Simulation summary

| crystal | system | functional | remark | result |
|---|---|---|---|---|
| the reaction CH2OH* → CHOH* + H* on Ni(111) | - | harmonic transition-state theory on r2SCAN+rVV10//rev-vdW-DF2 | the same calculation in rev-vdW-DF2 missed its lab check on barriers | log10(k_f/s⁻¹) at 200 °C 7.8; log10(k_f/s⁻¹) at 300 °C 8.8; log10(k_f/s⁻¹) at 400 °C 9.5; log10 k_b (s⁻¹ per site, unit coverages) at 300 °C 6.3 |
| the reaction Rh(C2H5)(PF3)2* + H* → Rh(PF3)2* + C2H6* on Rh(111) | - | harmonic transition-state theory on RPBE//rev-vdW-DF2 | - | log10 of the forward rate coefficient in s⁻¹ per surface site at 200 °C, for unit coverages of the reactants 6.2; log10 of the forward rate coefficient in s⁻¹ per surface site at 300 °C, for unit coverages of the reactants 7.5; log10 of the forward rate coefficient in s⁻¹ per surface site at 400 °C, for unit coverages of the reactants 8.3; log10 k_b (s⁻¹ per site, unit coverages) at 300 °C 2.8 |
| surface step WOF4* + SiCl3* → WOF3* + SiCl3F* on the silicon-terminated (112) face of tetragonal WSi2 | - | harmonic transition-state theory on rev-vdW-DF2 | this method missed its lab check on barriers; further bonds break past the saddle | log10 of the forward rate coefficient in s⁻¹ per surface site at 200 °C, for unit coverages of the reactants 3.7; log10 of the forward rate coefficient in s⁻¹ per surface site at 300 °C, for unit coverages of the reactants 5.2; log10 of the forward rate coefficient in s⁻¹ per surface site at 400 °C, for unit coverages of the reactants 6.2; log10 k_b (s⁻¹ per site, unit coverages) at 300 °C -3.8 |
| cyclo[CCCH2CH2CHCHCH2CH2]* → cyclo[CCCH2CH2CHCHCH2CH]* + H* on Ru(0001) | - | harmonic transition-state theory on r2SCAN+rVV10//rev-vdW-DF2 | the same calculation in rev-vdW-DF2 missed its lab check on barriers | log10(k_f/s⁻¹) at 200 °C 11.1; log10(k_f/s⁻¹) at 300 °C 11.4; log10(k_f/s⁻¹) at 400 °C 11.7; log10 k_b (s⁻¹ per site, unit coverages) at 300 °C 7.2 |
| the reaction CH3C(CH3)CH3* → CH3C(CH2)CH3* + H* on N-terminated ε-TaN(10-11) | - | harmonic transition-state theory on optB88-vdW//rev-vdW-DF2 | the same calculation in rev-vdW-DF2 missed its lab check on barriers | log10(k_f/s⁻¹) at 200 °C 12.5; log10(k_f/s⁻¹) at 300 °C 12.6; log10(k_f/s⁻¹) at 400 °C 12.7; log10 k_b (s⁻¹ per site, unit coverages) at 300 °C 2.5 |
| Ta(CH3)Cl(a) → Ta(CH3)(a) + Cl(a) on the Si-terminated (10-12) face of TaSi2 | - | harmonic transition-state theory on optB88-vdW//rev-vdW-DF2 | the same calculation in rev-vdW-DF2 missed its lab check on barriers | log10(k_f/s⁻¹) at 200 °C 6.7; log10(k_f/s⁻¹) at 300 °C 7.9; log10(k_f/s⁻¹) at 400 °C 8.8; log10 k_b (s⁻¹ per site, unit coverages) at 300 °C 10.0 |
| CH3C* dissociation into CH3* and C* on the Al/Rh-terminated RhAl(110) surface | - | harmonic transition-state theory on optB88-vdW//rev-vdW-DF2 | the same calculation in rev-vdW-DF2 missed its lab check on barriers | log10(k_f/s⁻¹) at 200 °C -7.6; log10(k_f/s⁻¹) at 300 °C -4.1; log10(k_f/s⁻¹) at 400 °C -1.7; log10 k_b (s⁻¹ per site, unit coverages) at 300 °C 6.1 |
| elementary step CNH2* → CNH* + H* at the Hf/N-terminated (100) surface of HfN | - | harmonic transition-state theory on optB88-vdW//rev-vdW-DF2 | the same calculation in rev-vdW-DF2 missed its lab check on barriers; the program warned about an electronic state | log10(k_f/s⁻¹) at 200 °C 8.0; log10(k_f/s⁻¹) at 300 °C 8.9; log10(k_f/s⁻¹) at 400 °C 9.6; log10 k_b (s⁻¹ per site, unit coverages) at 300 °C -2.6 |
| BHCl(ads) → BCl(ads) + H(ads) on the Co(0001) surface | - | harmonic transition-state theory on optB88-vdW//rev-vdW-DF2 | the same calculation in rev-vdW-DF2 missed its lab check on barriers | log10(k_f/s⁻¹) at 200 °C 13.0; log10(k_f/s⁻¹) at 300 °C 13.1; log10(k_f/s⁻¹) at 400 °C 13.1; log10 k_b (s⁻¹ per site, unit coverages) at 300 °C 10.9 |
| MoO(NH)Cl4* rearrangement to MoO(HCl)NCl3* over Mo/N-terminated β-Mo2N(001) | - | harmonic transition-state theory on optB88-vdW//rev-vdW-DF2 | the same calculation in rev-vdW-DF2 missed its lab check on barriers; the barrier may be too low, as DFT didn't follow the whole path | log10(k_f/s⁻¹) at 200 °C -1.2; log10(k_f/s⁻¹) at 300 °C 1.3; log10(k_f/s⁻¹) at 400 °C 3.2; log10 k_b(300 °C) in s⁻¹, backward reaction 1.7 |
| SiF3(ads) → SiF2(ads) + F(ads) on the Ir(111) surface | - | harmonic transition-state theory on optB88-vdW//rev-vdW-DF2 | the same calculation in rev-vdW-DF2 missed its lab check on barriers | log10(k_f/s⁻¹) at 200 °C -3.9; log10(k_f/s⁻¹) at 300 °C -0.9; log10(k_f/s⁻¹) at 400 °C 1.2; log10 k_b (s⁻¹ per site, unit coverages) at 300 °C 9.3 |
| Mo(CH2CHCHCH)* → Mo* + CH2CHCHCH* on the Mo(110) surface | - | harmonic transition-state theory on r2SCAN+rVV10//rev-vdW-DF2 | the same calculation in rev-vdW-DF2 missed its lab check on barriers | log10(k_f/s⁻¹) at 200 °C 5.0; log10(k_f/s⁻¹) at 300 °C 6.3; log10(k_f/s⁻¹) at 400 °C 7.2; log10 k_b (s⁻¹ per site, unit coverages) at 300 °C 5.7 |
| the reaction AlCl2* → AlCl* + Cl* on Al-terminated γ-TiAl(110) | - | harmonic transition-state theory on optB88-vdW//rev-vdW-DF2 | the same calculation in rev-vdW-DF2 missed its lab check on barriers | log10(k_f/s⁻¹) at 200 °C 9.4; log10(k_f/s⁻¹) at 300 °C 10.0; log10(k_f/s⁻¹) at 400 °C 10.4; log10 k_b (s⁻¹ per site, unit coverages) at 300 °C 11.8 |
| Al(N(CH3)2)3* + CuCl* → Al(N(CH3)2)3Cl* + Cu* on the Al-terminated θ-CuAl2(001) surface | - | harmonic transition-state theory on optB88-vdW//rev-vdW-DF2 | the same calculation in rev-vdW-DF2 missed its lab check on barriers; the surface itself rearranges | log10 of the forward rate coefficient in s⁻¹ per surface site at 200 °C, for unit coverages of the reactants 3.5; log10 of the forward rate coefficient in s⁻¹ per surface site at 300 °C, for unit coverages of the reactants 5.0; log10 of the forward rate coefficient in s⁻¹ per surface site at 400 °C, for unit coverages of the reactants 6.0; log10 k_b (s⁻¹ per site, unit coverages) at 300 °C 4.0 |
| elementary step AlCl2* → AlCl* + Cl* at the Al/Sc-terminated (111) surface of Al3Sc | - | harmonic transition-state theory on RPBE//rev-vdW-DF2 | - | log10(k_f/s⁻¹) at 200 °C 11.0; log10(k_f/s⁻¹) at 300 °C 11.3; log10(k_f/s⁻¹) at 400 °C 11.5; log10 k_b (s⁻¹ per site, unit coverages) at 300 °C 10.5 |
| reaction MoH* + H* → Mo* + H2* on Si-terminated hexagonal MoSi2(10-11) | - | harmonic transition-state theory on RPBE//rev-vdW-DF2 | probably too high; only an estimate, as no saddle converged | log10 of the forward rate coefficient in s⁻¹ per surface site at 200 °C, for unit coverages of the reactants 9.2; log10 of the forward rate coefficient in s⁻¹ per surface site at 300 °C, for unit coverages of the reactants 10.5; log10 of the forward rate coefficient in s⁻¹ per surface site at 400 °C, for unit coverages of the reactants 11.4; log10 k_b (s⁻¹ per site, unit coverages) at 300 °C 11.4 |
| HCHO(a) → CH2(a) + O(a) on the Si-terminated (111) face of CoSi2 | - | harmonic transition-state theory on rev-vdW-DF2 | this method missed its lab check on barriers | log10(k_f/s⁻¹) at 200 °C 7.9; log10(k_f/s⁻¹) at 300 °C 8.9; log10(k_f/s⁻¹) at 400 °C 9.5; log10 k_b (s⁻¹ per site, unit coverages) at 300 °C 4.1; common logarithm of the reaction probability per molecule striking the surface from the gas at 300 °C 0.0 |
| SiCH3* + H* → CH4* + Si* on NbSi2 (10-12), Si-terminated surface | - | harmonic transition-state theory on optB88-vdW//rev-vdW-DF2 | the same calculation in rev-vdW-DF2 missed its lab check on barriers | log10 of the forward rate coefficient in s⁻¹ per surface site at 200 °C, for unit coverages of the reactants -11.1; log10 of the forward rate coefficient in s⁻¹ per surface site at 300 °C, for unit coverages of the reactants -6.8; log10 of the forward rate coefficient in s⁻¹ per surface site at 400 °C, for unit coverages of the reactants -3.8; log10 k_b (s⁻¹ per site, unit coverages) at 300 °C -4.2 |
| the reaction MoOCl4* → MoOCl3* + Cl* on Si-terminated Mo3Si(110) | - | harmonic transition-state theory on rev-vdW-DF2 | this method missed its lab check on barriers | log10(k_f/s⁻¹) at 200 °C 11.8; log10(k_f/s⁻¹) at 300 °C 11.9; log10(k_f/s⁻¹) at 400 °C 12.0; log10 k_b (s⁻¹ per site, unit coverages) at 300 °C 7.8; common logarithm of the reaction probability per molecule striking the surface from the gas at 300 °C 0.0 |
| step in which adsorbed Al(C2H5)3Cl and adsorbed TiCl3 react to give adsorbed Al(C2H5)2Cl and adsorbed Ti(C2H5)Cl3 on Al-terminated Al3Ti(110) | - | harmonic transition-state theory on r2SCAN+rVV10//rev-vdW-DF2 | the same calculation in rev-vdW-DF2 missed its lab check on barriers; may include the slab's own magnetism | log10 of the forward rate coefficient in s⁻¹ per surface site at 200 °C, for unit coverages of the reactants 7.0; log10 of the forward rate coefficient in s⁻¹ per surface site at 300 °C, for unit coverages of the reactants 7.8; log10 of the forward rate coefficient in s⁻¹ per surface site at 400 °C, for unit coverages of the reactants 8.4 |
| CH2NH2* dissociation to CH2* + NH2* on Al3Ta(110)-Al | - | harmonic transition-state theory on optB88-vdW//rev-vdW-DF2 | the same calculation in rev-vdW-DF2 missed its lab check on barriers | log10(k_f/s⁻¹) at 200 °C -0.6; log10(k_f/s⁻¹) at 300 °C 2.0; log10(k_f/s⁻¹) at 400 °C 3.8; log10 k_b (s⁻¹ per site, unit coverages) at 300 °C -5.4 |
| the reaction AlH(CH3)2Cl* + RuCl3* → Ru(CH3)Cl3* + AlH(CH3)Cl* on Al-terminated RuAl(100) | - | harmonic transition-state theory on RPBE//rev-vdW-DF2 | a bond is so stretched that an adsorbate may be little more than its pieces; the barrier may be too low, as DFT didn't follow the whole path; a lower minimum lies just before the saddle | log10 of the forward rate coefficient in s⁻¹ per surface site at 200 °C, for unit coverages of the reactants 4.8; log10 of the forward rate coefficient in s⁻¹ per surface site at 300 °C, for unit coverages of the reactants 6.1; log10 of the forward rate coefficient in s⁻¹ per surface site at 400 °C, for unit coverages of the reactants 7.0 |
| CH3C(CH3)NCCH2* dissociation into CH3C(CH3)NC* and CH2* on the Ni/Si-terminated NiSi(111) surface | - | harmonic transition-state theory on r2SCAN+rVV10//rev-vdW-DF2 | the same calculation in rev-vdW-DF2 missed its lab check on barriers | log10(k_f/s⁻¹) at 200 °C 5.7; log10(k_f/s⁻¹) at 300 °C 7.0; log10(k_f/s⁻¹) at 400 °C 7.9; log10 k_b (s⁻¹ per site, unit coverages) at 300 °C 2.8 |
| conversion of adsorbed TiNI3 and adsorbed hydrogen into adsorbed TiNI2 and adsorbed HI on N/Ti-terminated TiN(100) | - | harmonic transition-state theory on optB88-vdW//rev-vdW-DF2 | the same calculation in rev-vdW-DF2 missed its lab check on barriers | log10 of the forward rate coefficient in s⁻¹ per surface site at 200 °C, for unit coverages of the reactants -2.5; log10 of the forward rate coefficient in s⁻¹ per surface site at 300 °C, for unit coverages of the reactants 0.3; log10 of the forward rate coefficient in s⁻¹ per surface site at 400 °C, for unit coverages of the reactants 2.2; log10 k_b (s⁻¹ per site, unit coverages) at 300 °C 11.9 |
| reaction Co(tmeda)Cl2* → CoCl2* + tmeda* on Co/Si-terminated CoSi(100) | tmeda: tetramethylethylenediamine | harmonic transition-state theory on RPBE//rev-vdW-DF2 | no saddle, and the path may rise further | log10(k_f/s⁻¹) at 200 °C 13.0; log10(k_f/s⁻¹) at 300 °C 13.1; log10(k_f/s⁻¹) at 400 °C 13.1; log10 k_b (s⁻¹ per site, unit coverages) at 300 °C 11.2; common logarithm of the reaction probability per molecule striking the surface from the gas at 300 °C 0.0 |
| IrSi(011) surface step from Ir(CH2CHCH2)(CO)3* + H* to Ir(CO)3* + CH3CHCH2* (terminating layer Si, crystal axes b < a < c) | - | harmonic transition-state theory on optB88-vdW//rev-vdW-DF2 | the same calculation in rev-vdW-DF2 missed its lab check on barriers; a much lower path may exist; DFT didn't follow the whole path | log10 of the forward rate coefficient in s⁻¹ per surface site at 200 °C, for unit coverages of the reactants -3.9; log10 of the forward rate coefficient in s⁻¹ per surface site at 300 °C, for unit coverages of the reactants -0.9; log10 of the forward rate coefficient in s⁻¹ per surface site at 400 °C, for unit coverages of the reactants 1.2; log10 k_b (s⁻¹ per site, unit coverages) at 300 °C -7.7 |
| bond cleavage in adsorbed SiI3N(C(CH3)(NCH(CH3)2))(CH(CH3)2) yielding the adsorbates iPr-amd and SiI3 on silicon-terminated NiSi2(111) | iPr-amd: N,N'-diisopropylacetamidinate | harmonic transition-state theory on RPBE//rev-vdW-DF2 | a lower, chelated state may have been missed; the reactant is unbound in this method, so this means little | log10(k_f/s⁻¹) at 200 °C -5.9; log10(k_f/s⁻¹) at 300 °C -2.7; log10(k_f/s⁻¹) at 400 °C -0.5 |
| elementary step CH3CCH2* → CH2CCH2* + H* at the Al/Ir-terminated (110) surface of IrAl | - | harmonic transition-state theory on RPBE//rev-vdW-DF2 | - | log10(k_f/s⁻¹) at 200 °C 4.3; log10(k_f/s⁻¹) at 300 °C 5.8; log10(k_f/s⁻¹) at 400 °C 6.8; log10 k_b (s⁻¹ per site, unit coverages) at 300 °C 6.0 |
| reaction TiCpCl3* → TiCl3* + (Cp)* on Si-terminated TiSi(210) (axes b < c < a) | - | harmonic transition-state theory on rev-vdW-DF2 | this method missed its lab check on barriers; DFT didn't follow the whole path | log10(k_f/s⁻¹) at 200 °C 5.2; log10(k_f/s⁻¹) at 300 °C 6.6; log10(k_f/s⁻¹) at 400 °C 7.6; log10 k_b (s⁻¹ per site, unit coverages) at 300 °C 3.4; common logarithm of the reaction probability per molecule striking the surface from the gas at 300 °C 0.0 |
| the reaction CH2C* → CH2* + C* on Si-terminated C49-TiSi2(021) (axes a < c < b) | - | harmonic transition-state theory on RPBE//rev-vdW-DF2 | - | log10(k_f/s⁻¹) at 200 °C 1.2; log10(k_f/s⁻¹) at 300 °C 3.2; log10(k_f/s⁻¹) at 400 °C 4.7; log10 k_b (s⁻¹ per site, unit coverages) at 300 °C 1.1 |
| the reaction OOH* → O2* + H* on W(110) | - | harmonic transition-state theory on optB88-vdW//rev-vdW-DF2 | the same calculation in rev-vdW-DF2 missed its lab check on barriers; only an estimate, as no saddle converged | log10(k_f/s⁻¹) at 200 °C 10.8; log10(k_f/s⁻¹) at 300 °C 11.2; log10(k_f/s⁻¹) at 400 °C 11.4 |
| reaction Ru(EtCp)* + H* → Ru* + EtCpH* on Ru/Si-terminated CsCl-type RuSi(110) | EtCpH: 1-ethylcyclopentadiene | harmonic transition-state theory on r2SCAN+rVV10//rev-vdW-DF2 | the same calculation in rev-vdW-DF2 missed its lab check on barriers; the saddle has no imaginary mode on a rigid slab; close to its periodic image, so may depend on the cell's size; the saddle is only one stage's, and another may be higher; the barrier may be too low, as DFT didn't follow the whole path; DFT didn't follow the whole path | log10 of the forward rate coefficient in s⁻¹ per surface site at 200 °C, for unit coverages of the reactants -18.6; log10 of the forward rate coefficient in s⁻¹ per surface site at 300 °C, for unit coverages of the reactants -13.5; log10 of the forward rate coefficient in s⁻¹ per surface site at 400 °C, for unit coverages of the reactants -9.8; log10 k_b (s⁻¹ per site, unit coverages) at 300 °C 1.1 |